## Li3V8ZnO16 in P-4m2
DFT (r2SCAN) results
magnetic moment: 0.0 μB per atom

## Hf4VCr2N7 in C2/m
PW91 results
magnetic moment: 0.5 μB per atom

## nickel
vdW-DF-cx results
magnetic moment: 0.6 μB per atom
measured: saturation moment per atom = 0.61 μB (fcc, 298 K)

## NiCoFe₂B₂ in Fmm2, No. 42, +1.5% biaxial strain in the (001) plane
RPBE results
magnetic moment: 0.8 μB per atom

## Pb3SnRu2O9 in P4/mmm
vdW-DF-cx results
magnetic moment: 0.2 μB per atom

## SbVSe4 in P63/mmc
DFT-LDA results
magnetic moment: 0.2 μB per atom

## potassium tetrafluorocuprate(II) in I4/mmm, No. 139
DFT (PBEsol) results
remark: not the ground state
magnetic moment: 0.0 μB per atom

## Cr5FeSe3Te3 in P3m1, -1.5% biaxial strain in the (0001) plane
DFT (r2SCAN) results
magnetic moment: 1.8 μB per atom

## AlFeNAs in P3m1, No. 156
DFT (r2SCAN) results
remark: not the ground state
magnetic moment: 1.1 μB per atom

## Co3Pd2Ni2 in R3m, +1.6% biaxial strain in the (0001) plane
rVV10 results
magnetic moment: 1.0 μB per atom

## Cu3GeO4 in Cm, on the lattice of Sn3GeO4
rVV10 results
magnetic moment: 0.0 μB per atom

## L12 PtNi₃ in Pm3̄m, No. 221
WC results
magnetic moment: 0.6 μB per atom
measured: saturation moment per atom = 0.415 μB (Cu3Au type, 0 K, ordered state)